With GGA-PBEsol, we obtain for InGaAlN3 (space group Imm2) a density of 5.705 g cm⁻³, an avg. NN distance r_NN of 1.964 angstrom, a unit-cell edge length a of 3.257 angstrom, a length of lattice vector b of 3.259 angstrom, a cell length c of 13.90 angstrom and an average distance from the N site to its 4 nearest neighbors of 2.003 angstrom.
With r²SCAN, we obtain for HfRuN (space group Pm, #6) a density of 12.24 g cm⁻³, an avg. NN distance r_NN of 2.091 angstrom, a unit-cell edge length a of 5.323 angstrom, a length of lattice vector b of 3.195 angstrom, a cell length c of 9.368 angstrom and a conventional unit-cell parameter β of 91.22 degrees.